Calculated properties

Ti [P6₃/mmc], freestanding (0001) thin film (t = 2.32 nm), 10-atomic-layer-thick film by DFT-r2SCAN (remark: magnetic here, unlike the bulk, perhaps spuriously; functionals differ widely on its moments) → max. site magnetic moment 0.91 μB, minimum local magnetic moment (negative if antiparallel to the largest) -0.27 μB, signed sum of atomic magnetic moments in the 10-atom cell 1.40 μB
arsenic vacancy with F added, close to the interface between Al₂O₃ and In-terminated InAs(001), 2.0 Å below interface 1 on the InAs side, top Al₂O₃/cation-terminated InAs(001) interface by DFT-r2SCAN (remark: one site in one model; one charge is only metastable; includes a wider rearrangement of the stack; its depth differs with its charge; the same calculation in HSE06 missed its lab check) → ε(+2/+1) − E_VBM, InAs 0.53 eV, ε(+2/0) − E_VBM, InAs 0.38 eV, ε(+1/0) − E_VBM, InAs 0.23 eV
rutile TiO2 with 3 B for Ti and 1 interstitial B in 12 formula units, lowest arrangement found, stress-free, space group P1, the ideal rutile cell's axes a ≤ b by DFT (LDA) (remark: not checked against measurements; the rutile cell is partly reconstructed; the rutile cell can't hold a distortion that may lower it; the cell is polar, so this may be a frozen ferroelectric's response; undoped rutile TiO2 comes out much too soft; includes local shifts around the defects) → ionic contribution to the polarization based on formal charges 40.0 μC/cm2
InAlP₂ (P-4m2) with Ge replacing 3.12% of the P atoms, i.e. 6.8×10²⁰ Ge atoms per cm³, ordered alloy phase, periodic dopants in the neutral charge state, undoped r2SCAN lattice vectors, spin-orbit effects omitted by TASK on r2SCAN geometries (remark: not checked against measurements; the valence band edge is ill-defined) → calculated center of gravity of the minority-spin in-gap impurity band relative to the valence-band maximum 0.57 eV, calculated offset from the valence band maximum to the lower edge of the minority-spin in-gap dopant band 0.48 eV, calculated energy from the top of the valence band to the top of the minority-spin impurity band within the bandgap 0.73 eV, in-gap impurity band (IB) occupancy for minority spin 0.0 %, proportion of the impurity-induced minority-spin gap states residing on germanium 28 %, weight of the minority-spin in-gap impurity band on the neighbors of Ge 25 %
Ce-doped antipolar orthorhombic Pbca ZrO₂ with 12.5% of the cation sites occupied by Ce, Zr₂₈Ce₄O₆₄ SQS supercell, one configuration, matched to the polar phase's (111) plane at 0% biaxial strain, own lowest-energy orientation by DFT-PBEsol (remark: not checked against measurements) → total energy difference with respect to the Pca2_1 ferroelectric film -1.1 meV per formula unit
Pca2₁ ZrO₂, (011) film, +3% biaxial strain, homogeneous switching via Pbcm with O crossing the cation planes by r2SCAN+rVV10 (remark: not checked against measurements) → switching barrier Eb 131.5 meV per formula unit, Ps along c (ΔP/2) 73.1 μC/cm2, out-of-plane spontaneous polarization 50.1 μC/cm2
wurtzite AlN [P6₃mc], (Y_Al–Li_Al) defect complex, charge -1, spin 1/2, about Cs symmetry, nucleus: N with 4 Al at 1.89 to 1.91 Å, 2.95 Å from the atom with the most spin, mean of 2 alike by PBEsol on HSE06 geometries → isotropic part of the nitrogen-14 hyperfine tensor 2.02 MHz, axial part b of the ¹⁴N hyperfine interaction (A∥ = a_iso + 2b) 1.74 MHz, ¹⁴N quadrupole coupling constant e²qQ/h -0.16 MHz, local spin population from Voronoi analysis 0.032 electrons
amorphous GaZnO_x (Ga/Zn = 1/1), Ga atom (bonded to 5 O; 2.57 Å from the defect) at interstitial H (charge +1; as a hydroxyl; nearest metals Zn at 2.3 Å, Ga at 2.6 Å, Ga at 2.6 Å, Zn at 2.6 Å and Zn at 2.7 Å) by HSE06 on r2SCAN geometries (remark: such values missed their lab check; a learned potential made the glass) → quadrupole interaction constant C_Q of the ⁷¹Ga nucleus 14.5 MHz
coherently strained Al₀.₂₅Ga₀.₇₅N on GaN(0001), Ga atom (bonded to 3 N at 1.94 Å; 2.0 Å from the defect's centre; 1.0 Å into the Al0.25Ga0.75N from the interface at the N face (000-1) of GaN) at an N vacancy (charge +1; 1.6 Å into the Al0.25Ga0.75N from the interface at the N face (000-1) of GaN) in a stack by DFT-HSE06 (remark: one small model of the interface; the alloy is an ordered stand-in) → net charge on Ga from ground-state IAO population analysis 0.68 e
binding of C₃H₂O₄²⁻ to [Sc(C₃H₂O₄)(H₂O)₄]⁺ in water to give [Sc(C₃H₂O₄)₂(H₂O)₂]⁻ and 2 H₂O, ligand, in any protonation state: malonate by PBE0-D3(BJ)/SMD//B3LYP-D4 with no outer waters (remark: the same calculation in ωB97M-V/SMD missed its lab check; the method's mean absolute error on like measurements is 10.0 log units) → common logarithm of the equilibrium binding constant at 25 °C 17.3
SnF₄ in its bulk form [I4/mmm], etch reaction SnF4(s) + Hacnac(g) → SnF3(acnac)(g) + HF(g) (acnac = 4-iminopent-2-en-2-olate) by RPBE//r2SCAN+rVV10 (remark: only r2SCAN+rVV10 has a lab check's verdict) → overall energy of reaction per atom etched -0.01 eV
Si-O bond breaking by H2O, with assistance from HF, in the water-solvated SiF₃-OSiH₃ cluster model of SiO₂, microsolvated by 3 extra waters, 1 mol/L etchant, associative route, not the most favorable path found by r2SCAN-D4/SMD//B3LYP-D4 (remark: this method missed its lab check) → ΔG‡(25 °C, largest rise from reactants or any earlier minimum) 42.4 kJ mol⁻¹